| crystal | space group | case | theory | remark | result |
|---|---|---|---|---|---|
| Cu3Al | Pmmn | Al vacancy, with the a axis shorter than b | RPBE | the same calculation in r2SCAN missed its lab check on diffusion in compounds; its lowest form is Cu vacancy plus Cu on Al's site | migration barrier (along a) 0.93 eV; activation energy of diffusion, formation plus migration (along a, stoichiometric crystal at 300 °C) 2.12 eV; migration barrier counted from the lowest metastable state on its path (along a) 0.91 eV; saddle-point energy relative to the unreconstructed defect (along a) 0.83 eV; migration barrier (along b) 0.93 eV; activation energy of diffusion, formation plus migration (along b, stoichiometric crystal at 300 °C) 2.12 eV |
| gaseous tin tetrabromide (SnBr4) | - | Sn atom (bonded to 4 Br), isolated molecule | HSE06 ΔSCF on r2SCAN+rVV10 geometries | - | core-level Sn 3d5/2 binding-energy shift (relative to Sn bonded to 4 C in gaseous SnMe4) 3.30 eV |
| intermediate in the aqueous oxidation of the Si-Si bond of Si(OH)3-SiH3 (a cluster model of silicon) by peracetic acid with HF | - | 3 further explicit waters, etchant at 1 mol/L, its parts already together, multistep oxidation; at this point: adduct | ωB97M-V/SMD//B3LYP-D4 | - | Si-Si Wiberg bond order (bond to the leaving group) 0.87; intrinsic atomic orbital charge on the central Si 1.53 e; intrinsic atomic orbital charge on the leaving Si 0.25 e |
| SiH(NMe2)3 adsorbed on amorphous InGaZnO4 with 6.9 OH per nm² | - | coverage 0.86 per nm², reacted: split into SiC6H18N3 (on O) and H (on Ga), 1 Si-H bond opened | ωB97M-V//r2SCAN+rVV10 | not checked against measurements; one small patch, and a learned potential made the glass; the surface is metastable, as it has a lower form; other products may be lower | reactive adsorption energy from the gas (negative if exothermic) -2.36 eV |
| the gas-phase dissociative ionization e⁻ + RhO(OH) → Rh(OH) + O⁺ + 2 e⁻ | - | - | r2SCAN-D4//ωB97X-D3(BJ) | not checked against measurements | thermochemical threshold energy at 0 K 18.33 eV |
| boron nitride | F-43m, cubic | nitrogen monovacancy (V_N), charge +3, no free-carrier scattering, 1e20 defects/cm³ | PBEsol (partly with r2SCAN force constants) + T-matrix and Boltzmann transport | the same calculation in r2SCAN missed its lab check on dopants that give free carriers; the defect's scattering is probably a little low; a lower structure may have been missed; this charge state may not be the stable one | reduction of the lattice thermal conductivity at 300 K 62 %; added thermal resistivity at 300 K 1.9 m K/kW |
| a-ZrO2/a-Al2O3 interface with a nearby oxygen vacancy | - | 0.3 Å into the amorphous Al2O3 from interface 2, at a site bonded to 1 Al + 2 Zr | TASK | one site in one model; a metastable level in HSE06; the same calculation in HSE06 missed its lab check | transition level above valence band of amorphous ZrO2 (+1/0) 3.21 eV |
| methylated amorphous SiO2 with 2.8 × 10¹⁴ Si-CH3/cm² and 1.4 × 10¹⁴ OH/cm² (SiOCH model) | - | reaction PhPO3H2 → C6H6O3P* + H* (by O-H scission, opening one of the surface's Si-O bonds; PhPO3H2 = phenylphosphonic acid), 1.45 nm² cell, gas at 10 Pa | transition-state theory on optB88-vdW//r2SCAN+rVV10 | r2SCAN+rVV10 missed its lab check on sticking probabilities; a lower path may exist; one patch of a glass that a learned potential made; the slab may have a lower form; with estimated vibrations | log10 of the rate constant of the reaction from the adsorbed state in s⁻¹ (250 °C) -4.2 |
| a-HfO2/a-InGaZnO4 interface with a nearby oxygen vacancy | - | 0.7 Å into the amorphous HfO2 from interface 2, at a site bonded to 2 Hf + 1 Zn | TASK | one site in one model; one charge is only metastable; a lower structure may be missing; the same calculation in HSE06 missed its lab check | transition level above valence band of amorphous InGaZnO4 (+2/0) 3.00 eV |
| PdYSi | Pmmn, orthorhombic | r2SCAN structure, axes a < c < b | HSE06 + Boltzmann transport with a constant mean free path | not checked against measurements | transverse orbital magnetoresistance Δρ/ρ (averaged over three axes, with field times mean free path at 100 T nm) 2.4 %; transverse orbital magnetoresistance Δρ/ρ (averaged over three axes, with field times mean free path at 1000 T nm) 48 %; longitudinal orbital magnetoresistance Δρ/ρ (averaged over three axes, with field times mean free path at 100 T nm) 0.85 %; longitudinal orbital magnetoresistance Δρ/ρ (averaged over three axes, with field times mean free path at 1000 T nm) 12 % |
| gas-phase dissociation nOctSH → CH3CH2CH2CH2CH2CH2CH2 + CH2SH | - | parent molecule: 1-octanethiol | B2GP-PLYP-D3(BJ)//ωB97X-D3(BJ) | not checked against measurements | bond dissociation energy at 0 K 3.44 eV |
| amorphous Si36F8O68 representing fluorosilicate glass (SiOF) with 7 at.% F | - | one N2 molecule | PBE0-D3(BJ) on r2SCAN+rVV10 geometries | not checked against measurements; the glass is a bond-switching model | solution energy at the lowest site (from the free gas, negative if bound, median over 5 cells) -0.26 eV |
| the gas-phase ion-pair formation e⁻ + HfCl3(O2CH) → HfCl2(O2CH)⁺ + Cl⁻ + e⁻ | - | - | ωB97M-V//ωB97X-D3(BJ) | not checked against measurements | thermochemical threshold energy at 0 K 8.25 eV |
| iridium(IV) oxide | P42/mnm, tetragonal | vacancy-mediated migration of tungsten, on Ir's site, paired with a vacancy of Ir | PBEsol on r2SCAN geometries | the same calculation in r2SCAN missed its lab check; a lower path may be missing | activation energy of diffusion at a fixed vacancy concentration 3.52 eV |
| clean (110) surface of molybdenum | - | reaction Mo(PhEt)2 → Mo(PhEt)* + PhEt* (Mo(PhEt)2 = bis(ethylbenzene)molybdenum) at a full inhibitor layer of pyridine (bound by pyridine → C5H4N* + ½ H2; 4.6 per nm²), less one molecule per cell,, 1.54 nm² cell | rev-vdW-DF2//r2SCAN+rVV10 | not checked against measurements; from a constrained structure, not a true saddle | activation barrier (from the adsorbed state) 5.12 eV |
| a shorted capacitor of polar (Pca21) HfO2 (001) between Si-ended NiSi2(001) electrodes | - | 8 cation planes thick, fluorite-type NiSi2 strained to fit the film, abrupt single-domain model, polarization counted from cubic fluorite | PBEsol in Quantum ESPRESSO on r2SCAN+rVV10 geometries | the same calculation in HSE06 missed its lab check; the electrode is strained by up to 6.7%; an electrode reconstructed | electron barrier (interface that the polarization points away from) 1.56 eV; electron barrier (interface that the polarization points toward) 1.38 eV; hole barrier (interface that the polarization points away from) 2.82 eV; hole barrier (interface that the polarization points toward) 3.01 eV |
| OH-covered wurtzite CoO(0001) (5.7 bridging OH/nm²) as a model for the native oxide on Co | - | full inhibitor layer of 3-hexyne (bound by hexyne + H* → C6H11*), 1.40 nm² cell, 2.8 molecules per nm² | HSE06-D3(BJ)//r2SCAN+rVV10 | r2SCAN+rVV10 missed its lab check on layers' densities and losses; this layer may not form | mean reaction energy per molecule -1.90 eV; reaction energy of putting back the most weakly held molecule -1.82 eV |
| pristine tungsten (110) substrate | - | surface W atom (bonded to 10 W; level with the surface's top heavy atom; one of 16 alike) | PBEsol ΔSCF on r2SCAN+rVV10 geometries | its lab check passed, but had no case like this | core-level W 4f7/2 binding energy (from the Fermi level, calibrated to one measured line) 31.18 eV; core-level W 4f7/2 binding-energy shift (relative to the substrate's own line) -0.21 eV |
| gaseous HfF3(NH3) | - | name: amminetrifluorohafnium | binary-encounter-Bethe (BEB) theory on Hartree-Fock orbitals with an ωB97M-V threshold | not checked against measurements; Hartree-Fock's electronic state may differ from DFT's | electron-impact ionization rate coefficient (Maxwellian electrons, kT = 2 eV) 5.6e-16 m³/s; electron-impact ionization rate coefficient (Maxwellian electrons, kT = 3 eV) 2.6e-15 m³/s; electron-impact ionization rate coefficient (Maxwellian electrons, kT = 5 eV) 1.2e-14 m³/s; electron-impact ionization rate coefficient (Maxwellian electrons, kT = 10 eV) 5.5e-14 m³/s |
| solid Ba(C13H22N)2 (C13H22N has SMILES Cc1c(C)c(CCN(C)C)[c-](C)c1C) | - | molecular crystal, space group R-3c, 6 formula units per primitive cell | PBE0-D4//rev-vdW-DF2 | the same calculation in rev-vdW-DF2 missed its lab check on differences between like compounds | static sublimation energy (no vibrations) 134.4 kJ/mol; sublimation enthalpy at 298 K (estimated as the static energy minus 2RT) 129.5 kJ/mol; D4 dispersion part of the static sublimation energy 140.4 kJ/mol |
| C54 TiSi2(001) under a thin melt-quenched TaN layer | - | layer of 45 atoms per nm², mean of 2 samples, 157 Å² surface cell, with a the shortest axis and c the longest | LAK + Boltzmann transport | the same calculation in r2SCAN missed its lab check on pure metals; a learned potential made the layer; the bare face reconstructs in this cell | diffuseness 1 - p of electron scattering (share of drift momentum lost, 0 if specular) 0.818; added resistivity times thickness per surface of a thick film (averaged over current directions) 13.39 μΩ cm nm; added resistivity times thickness per surface of a thick film (current along [100]) 14.74 μΩ cm nm; added resistivity times thickness per surface of a thick film (current along [010]) 12.01 μΩ cm nm |
| cubic perovskite strontium titanium trioxide | - | Zn_Sr | r2SCAN with HSE06 band edges | the carriers may be the host's own; a charge may not be stable; the host's gap is unsure; the carriers probably lie mostly on the host's atoms | transition level above valence band (+2/0) 0.67 eV; transition level below conduction band (+2/0) 2.66 eV |
| SiCl2 adsorbed on Si/Ti-terminated C54-TiSi2(131) (axes a < b < c) | - | - | detailed balance with unit sticking on RPBE//rev-vdW-DF2 | the same calculation in rev-vdW-DF2 missed its lab check on binding energies; some starts fell apart, so it may be short-lived | log10 of the desorption rate constant in s⁻¹ (200 °C) -8.8; log10 of the desorption rate constant in s⁻¹ (300 °C) -4.3; log10 of the desorption rate constant in s⁻¹ (400 °C) -1.1 |
| amorphous indium gallium oxide with an atomic In:Ga ratio of 1:1 | - | O atom (bonded to 2 In and 1 Ga; 2.94 Å from the defect) at interstitial H (charge -1; as H on metal; nearest metals Ga at 1.6 Å, Ga at 2.5 Å, Ga at 2.5 Å, In at 2.9 Å and Ga at 3.2 Å) | r2SCAN meta-GGA | such values missed their lab check; a learned potential made the glass; usually not the lowest form at this charge | quadrupole coupling C_Q of ¹⁷O 4.97 MHz; field-gradient asymmetry η 0.58 |
| electron-impact dissociative attachment of GeH2(NH2)2 gas forming GeH(NH2)2 and H⁻ | - | - | r2SCAN-D4//ωB97X-D3(BJ) | not checked against measurements | thermochemical threshold energy at 0 K 2.58 eV |
| the gas-phase dissociation RhOBr2⁻ → RhOBr⁻ + Br | - | - | ωB97M-V//ωB97X-D3(BJ) | not checked against measurements; unsure, as CCSD(T) disagrees | dissociation energy at 0 K 2.72 eV |
| Hf0.5Zr0.5O2:Sr (3.12 cat%) in the monoclinic P21/c phase with compensating V_O on 1.56% of sites | - | clamped to the polar phase's (001) plane at -2% biaxial strain, in its own lowest orientation, one quasi-random Zr16Hf15SrO63 cell | r2SCAN+rVV10 | - | effective coordination number of O 3.3; mean bond length of O 2.115 Å |
| polar orthorhombic (Pca21) Hf0.5Zr0.5O2 with Ca on 3.12% of the cation sites and compensating vacancies on 1.56% of the O sites | - | (001) film at +3% biaxial strain, one quasi-random Zr16Hf15CaO63 cell, uniform polarization reversal through the tetragonal structure | DFT-LDA | not checked against measurements; the tetragonal structure is no minimum here, so the path may pass by others | energy of the reversed state relative to the start, with the dopants left in place 10.7 meV per formula unit; spontaneous polarization (half the charge switched along c) 42.6 μC/cm² |
| the reaction SiHCH3* → SiCH3* + H* on Si-terminated IrSi(011) (axes b < a < c) | - | - | rev-vdW-DF2 | not checked against measurements | reaction energy (each species adsorbed separately) 0.00 eV |
| β-Ga2O3 (010) surface without adsorbates | - | surface O atom (bonded to 4 Ga; 1.7 Å below the surface's top heavy atom; one of 4 alike) | HSE06 ΔSCF on r2SCAN+rVV10 geometries | its lab check passed, but had no case like this; the surface is metastable, as it has a lower form | core-level O 1s binding energy (from the vacuum level, calibrated to one measured line) 536.44 eV; core-level O 1s binding-energy shift (relative to the substrate's own line) 0.15 eV |
| antipolar orthorhombic (Pbca) HfO2 doped with 6.25 cat.% Si | - | clamped to the polar phase's (001) plane at +2% biaxial strain, in its own lowest orientation, one quasi-random Hf30Si2O64 cell | HSE06 on r2SCAN+rVV10 geometries | not checked against measurements | calculated band gap (counting any defect levels) 5.6 eV |
| subsurface P_i beneath Al/Sc-terminated Al3Sc(111) | - | 1.1 P atoms/nm², most stable site 2.15 to 4.3 Å deep | rev-vdW-DF2 | a host atom moved far off its site; metastable, as a structure with a displaced host atom lies over 1 eV lower | height of P above the clean surface's top atoms -4.28 Å; distance from P to the nearest Al 2.27 Å; distance from P to the nearest Sc 2.77 Å; Bader charge of P -2.46 e |